First-principles data

monoclinic Ca2MnTaO6 in P2_1/m, monoclinic, (010)-oriented surface, Ca2O2 termination above 2 O and, on the other side, 2 O termination above MnTa | r2SCAN+U | mean surface energy 1.32 J/m² | filled surface states above valence top 0.12 eV | mean tensile surface stress averaged over directions 1.8 N/m
BaSr3F8 in Pm-3m, interstitial Ba | r2SCAN with HSE06 band edges | transition level above valence band (+2/+1) 7.17 eV | transition level below conduction band (+2/+1) 1.45 eV